First-principles data

When Lu₂AuO₂ (lutetium gold oxide) [I4/mmm] is calculated with OFR2, the near-Fermi-level density of states (DOS, window half-width ≈ 0.2 eV) is 0.170 states/eV per atom.
We ran optB88-vdW on the Sc-Pt-Rh-In compound ScPtRhIn [F-43m] and found that its near-Fermi-level density of states (DOS, window half-width ≈ 0.2 eV) is 0.757 states/eV per atom and its average electron speed at the Fermi level is 4.507 10⁵ m/s.
We ran EV93 on Ta2CrMn2Fe [C2/m] (remark: doubtful) and found that its near-Fermi-level density of states (DOS, window half-width ≈ 0.2 eV) is 0.971 states/eV per atom, its spin polarization ratio near the Fermi energy is 5.22 % and its maximum atom-resolved spin moment is 1.693 Bohr magnetons.
We ran r2SCAN+D3(BJ)-ATM on AgInS2 [Pmn21] and found that its near-Fermi-level density of states (DOS, window half-width ≈ 0.2 eV) is 0.039 states/eV per atom.
We ran SCAN+rVV10 on BaCuTe₂ (barium copper telluride) [I-4m2] and found that its near-Fermi-level density of states (DOS, window half-width ≈ 0.2 eV) is 0.540 states/eV per atom and its average electron speed at the Fermi level is 3.790 10⁵ m/s.
When V₂PdN (vanadium palladium nitride) [P6₃/mmc] (cell parameters taken from Ti₂PdN) is calculated with mBEEF, the near-Fermi-level density of states (DOS, window half-width ≈ 0.2 eV) is 0.715 states/eV per atom.
When LuZr₂N₃ (lutetium zirconium nitride) [I4/mmm] is calculated with r²SCAN, the near-Fermi-level density of states (DOS, window half-width ≈ 0.2 eV) is 0.253 states/eV per atom, the ħω_p (directional average) is 6.627 eV, the ω_p (basal plane) is 7.287 eV, the c-axis unscreened plasma energy is 5.052 eV, the ρ_0λ averaged over transport directions is 10.60 10⁻¹⁶ Ω m² and the basal-plane resistivity scaling figure of merit (ρ_0λ) is 8.988 10⁻¹⁶ Ω m².
When AuGeTe₄ [C2/m] (ε_biax = -2.4% in the (010) plane) is calculated with rev-vdW-DF2, the near-Fermi-level density of states (DOS, window half-width ≈ 0.2 eV) is 0.575 states/eV per atom, the E(ε) − E(0) is 8.555 meV atom⁻¹ and the average of the two in-plane principal stresses (tension taken as positive) is -2.143 GPa.
We ran optPBE-vdW on the Co-Au-In compound CoAu₂In₂ [P3m1] and found that its near-Fermi-level density of states (DOS, window half-width ≈ 0.2 eV) is 0.799 states/eV per atom, its spin polarization ratio near the Fermi energy is -46.99 % and its maximum atom-resolved spin moment is 1.058 Bohr magnetons.
When the Nb-Mo-Pt compound NbMo₂Pt [P4₂/mmc] is calculated with r2SCAN+D3(BJ)-ATM+SOC, the near-Fermi-level density of states (DOS, window half-width ≈ 0.2 eV) is 1.081 states/eV per atom.
When the Ta-Al-Cu compound TaAlCu₄ [F-43m] is calculated with LDA, the near-Fermi-level density of states (DOS, window half-width ≈ 0.2 eV) is 0.892 states/eV per atom.
When Mo₂ZrS₃Te₃ [P3m1] (cell parameters taken from Hf₂ZrS₃Te₃) is calculated with AM05+SOC, the near-Fermi-level density of states (DOS, window half-width ≈ 0.2 eV) is 0.815 states/eV per atom and the maximum atom-resolved spin moment is 0.001 Bohr magnetons.